First-principles data

Mg4RhPtGe2 (P-6m2) by DFT-r2SCAN (remark: metallic, and in good metals electrons carry most of the heat) -> bulk modulus divided by modulus of rigidity 1.66, longitudinal acoustic velocity 5.26 km/s, S-wave velocity VS 3.04 km/s, average sound speed v_avg 3.38 km/s, ΘD 388 K, theoretical minimum κL 0.94 W/m·K
CoRb2Br2F2 (C2/m, no. 12) by r²SCAN+U+rVV10 -> energy above the convex hull 52 meV per atom, D_calc 4.20 g/cc
Al3Cu2NiScY2 (Amm2, no. 38) by DFT-r2SCAN -> formation energy -0.52 eV atom⁻¹
AlMgB4 (Immm, no. 71) by DFT-r2SCAN -> ρλ along the worst axis 13.5 ×10⁻¹⁶ Ω m²
Ti2WFe (P4/mmm) by DFT-r2SCAN -> DOS(EF) 1.05 per eV per atom
Zn2Rh2Mg (P4/mbm, no. 127) by DFT-r2SCAN -> average net Bader charge per Mg atom 1.60 e, average net Bader charge per Rh atom -0.91 e, average net Bader charge per Zn atom 0.11 e
MgLa2CSb (P4/mmm, no. 123) by DFT-r2SCAN -> nearest-neighbour bond length d(Mg–C) 2.20 Å, nearest-neighbour bond length d(La–C) 2.66 Å, nearest-neighbour bond length d(La–Sb) 3.45 Å
double perovskite ReMgSr2O6 by DFT-r2SCAN -> plasma energy 1.75 eV, √⟨v_F²⟩ 1.99 ×10⁵ m/s, bulk resistivity × electron mean free path 34.9 ×10⁻¹⁶ Ω m², ωp,min 1.73 eV, maximum Drude plasma frequency 1.78 eV, ρ × λ (best axis) 33.9 ×10⁻¹⁶ Ω m²